Calculated properties

formula; symmetry; functional; hole effective mass at 16 degrees from the crystallographic c direction [mₑ]; m_h* along b [mₑ]; hole effective mass at 16 degrees from the direction perpendicular to the bc plane [mₑ]
cesium tetraazidopalladate(II); P21/c; DFT-r2SCAN; 7.6; 7.9; 19